Computed values

Q: What does r2SCAN give for C₇Si₅Ti₂ (space group No. 160)?
A: The enthalpy of formation is -0.3 eV per atom.

Task: estimate the HSE06 result for Nb₆Pt₇ (space group No. 166) (remark: doubtful: it includes the strain energy of another functional's geometry).
Answer: enthalpy of formation -0.5 eV per atom

Q: What does PBEsol give for AuPPt₅ (space group No. 123)?
A: The enthalpy of formation is -0.2 eV per atom.

Task: estimate the PBEsol result for Nb6C3N (space group R3).
Answer: enthalpy of formation -0.8 eV per atom

Task: estimate the r²SCAN+rVV10 result for Mo₃Ru (space group No. 11) (remark: doubtful: it includes the strain energy of another functional's geometry).
Answer: enthalpy of formation 0.3 eV per atom

Task: estimate the HSE06 result for CrRuTa₂ (space group No. 123).
Answer: enthalpy of formation -0.2 eV per atom

Task: estimate the PBEsol result for PtV₇ (space group No. 139).
Answer: enthalpy of formation -0.3 eV per atom

Task: estimate the PET-OMAD-S (machine-learned potential) result for Hf₂Nb₄ScZr (space group No. 8).
Answer: enthalpy of formation 0.1 eV per atom

Q: What does LDA give for In3Ga2N5 (space group I-4m2) (remark: doubtful: it includes the strain energy of another functional's geometry)?
A: The enthalpy of formation is -0.4 eV per atom.

Task: estimate the MS-B86bl result for As₂PtSrZn (space group No. 119) (remark: doubtful: it includes the strain energy of another functional's geometry).
Answer: enthalpy of formation -0.6 eV per atom

Task: estimate the MACE-MPA-0 (machine-learned potential) result for Co₂Ni₃ (space group No. 15).
Answer: enthalpy of formation 0.0 eV per atom

Q: What does PBEsol give for O₅PRu₂ (space group No. 141)?
A: The enthalpy of formation is -1.3 eV per atom.

Task: estimate the HSE06 result for Bi₂CaO₆Zr (space group No. 146).
Answer: enthalpy of formation -2.3 eV per atom

Task: estimate the LDA result for Ag₇Co (space group No. 139) (remark: doubtful: it includes the strain energy of another functional's geometry).
Answer: enthalpy of formation 0.2 eV per atom

Task: estimate the SevenNet-0 (machine-learned potential) result for lead thiosilicate (space group No. 40).
Answer: enthalpy of formation -0.6 eV per atom

Q: What does r2SCAN give for Si₄V (space group No. 229)?
A: The enthalpy of formation is 0.1 eV per atom.

Q: What does PBEsol give for Cl₆GaY (space group No. 225)?
A: The enthalpy of formation is -1.6 eV per atom.

Q: What does rVV10 give for C₁₄H₄Te₁₂ (space group No. 4)?
A: The enthalpy of formation is 0.6 eV per atom.

Q: What does MS1 give for GeHfS₈Zr₂ (space group No. 21)?
A: The enthalpy of formation is -1.1 eV per atom.

Task: estimate the SevenNet-0 (machine-learned potential) result for CsH₃Zn (space group No. 221).
Answer: enthalpy of formation 0.0 eV per atom

Q: What does HSE06 give for S₂ScSr (space group No. 166)?
A: The enthalpy of formation is -2.1 eV per atom.

Q: What does rev-vdW-DF2 give for Sb₄Te₇Zn (space group No. 164)?
A: The enthalpy of formation is -0.1 eV per atom.

Task: estimate the rVV10 result for Heusler TiRu2Al (space group Fm-3m).
Answer: enthalpy of formation -0.7 eV per atom

Task: estimate the LDA result for Ni2AuSn (space group F-43m) (remark: doubtful: it includes the strain energy of another functional's geometry).
Answer: enthalpy of formation 0.0 eV per atom